Calculated properties

When PtSeTe (space group P3m1) (0.5 GPa) is calculated with vdW-DF2 (remark: doubtful: it relaxed to a cell whose proportions differ from the given one's by over 8%; without LO-TO splitting), the top zone-centre optical mode is 171 1/cm. We ran SevenNet-0 (machine-learned potential) on ordered MgSn<sub>0.5</sub>Si<sub>0.5</sub>P<sub>2</sub> (space group I-4) (remark: without LO-TO splitting) and found that its top zone-centre optical mode is 406 1/cm. When ordered Al<sub>0.5</sub>In<sub>0.5</sub>GaO<sub>3</sub> (space group P-3m1) is calculated with MACE-MPA-0 (machine-learned potential) (remark: without LO-TO splitting), the top zone-centre optical mode is 654 1/cm. When PtS (space group P42/mmc) (+2% biaxial strain in the (001) plane) is calculated with optB88-vdW (remark: without LO-TO splitting), the top zone-centre optical mode is 456 1/cm.